Simulation summary

At the DFT-r2SCAN level, Si at a Σ = 11 (332)[11̄0] symmetric tilt GB in body-centred cubic W (solute coverage of one atom per 0.94 nm²) (remark: not checked against measurements) shows a ΔE_seg,FS from substitutional bulk W, solute in as-cleaved position, negative if bound of -2.30 eV.